* WSTe [Imm2, orthorhombic], two-dimensional (2D) nanosheet, 2 ML: PET-OMAD-S+D3(BJ) (machine-learned potential) cleaving energy 1.0 J/m²